Task: estimate the CHGNet 0.3.0 (machine-learned potential) result for tetragonal TiGeSe (P4/nmm, No. 129) (under uniaxial strain of -0.5% in the [100] direction).
Answer: average volume per atom 17.2 Å³ per atom

Q: What does DFT-PBEsol give for tetragonal Cs3H2F (I4/mmm, No. 139)?
A: The Poisson's ratio (Voigt–Reuss–Hill average) is 0.246, the longitudinal wave speed cL in a polycrystal is 2.518 km/s, the transverse wave speed cT in a polycrystalline solid is 1.462 km/s and the Debye characteristic temperature from elastic data is 157.6 K.

Task: estimate the TASK result for rhombohedral Pb2CoTeO6 (R-3, No. 148).
Answer: net magnetization 0.30 μB/atom

Q: What does SevenNet-l3i5 (machine-learned potential) give for trigonal BaAl2Zr2O8 (P-3, No. 147)?
A: The elastic modulus C44 is 19.67 GPa, the Poisson's ratio (Voigt–Reuss–Hill average) is 0.336, the longitudinal wave speed cL in a polycrystal is 5.174 km/s, the transverse wave speed cT in a polycrystalline solid is 2.569 km/s and the Debye characteristic temperature from elastic data is 325.2 K.

Q: What does DFT-r2SCAN give for Zn2Ti2SnO8 (C2/m)?
A: The heat of formation is -2.41 eV atom⁻¹.

Q: What does rev-vdW-DF2 give for Ge2TeSe6 (P-31m)?
A: The heat of formation is -0.08 eV atom⁻¹.

Q: What does DFT-HSE06 give for orthorhombic La3Pd4Cu4 (Immm, No. 71) (under uniaxial strain of +1% in the [100] direction)?
A: The average volume per atom is 19.9 Å³ per atom.

Task: estimate the DFT-PBEsol result for cubic CrZn3Se4 (P-43m, No. 215) ((110)-layered antiferromagnetic order).
Answer: net magnetization 0.00 μB/atom

Task: estimate the DFT-r2SCAN result for cubic Ta3Os (Pm-3n, No. 223) (under uniaxial strain of +1.5% in the [110] direction).
Answer: crystallographic density Dx 17.80 g/cm³, avg. NN distance rNN 2.645 angstrom, shortest Ta nearest-neighbour distance 2.567 angstrom, first-shell Ta bond distance (max.) 3.176 angstrom and average Poisson strain -0.482 %

Task: estimate the rev-vdW-DF2 result for trigonal Bi2Se (P-3m1, No. 164).
Answer: heat of formation -0.21 eV atom⁻¹

Q: What does DFT-PBEsol give for monoclinic MgCd3SeTe3 (Cm, No. 8)?
A: The direction-averaged hole mass mh (harmonic mean) is 0.239 m₀, the shear modulus (VRH average) is 13.18 GPa, the VRH-averaged elastic modulus E is 35.77 GPa, the Poisson's ratio (Voigt–Reuss–Hill average) is 0.357 and the longitudinal wave speed cL in a polycrystal is 3.346 km/s.

Task: estimate the DFT-HSE06 result for MgCd2Zn2O5 (Cm).
Answer: theoretical smallest direct gap 1.940 eV and direction-averaged hole mass mh (harmonic mean) 0.729 m₀

Q: What does DFT-HSE06 give for rhombohedral LuSiO (R-3m, No. 166) (under +2.25% shear between [11-20] and [1-100])?
A: The avg. NN distance rNN is 2.258 angstrom, the shortest O nearest-neighbour distance is 2.209 angstrom and the first-shell O bond distance (max.) is 2.261 angstrom.

Q: What does DFT-HSE06 give for orthorhombic Sc2S3 (scandium(III) sulfide) (Fddd, No. 70) (uniaxial ε_[001] = +1.6%, ε⊥ = 0) (remark: doubtful)?
A: The electron effective mass is 0.47 m₀.

Task: estimate the DFT-r2SCAN result for tetragonal SrPbSn2O6 (I-42m, No. 121) (+1.5% isotropic strain within the (100) plane).
Answer: direction-averaged hole mass mh (harmonic mean) 1.330 m₀, median ħω of optical transitions 7.509 eV, strain energy 5.161 meV/atom and average in-plane stress (tensile positive) 4.294 GPa

Task: estimate the SG4 result for PdSiP2 (Ima2).
Answer: average volume per atom 17.6 Å³ per atom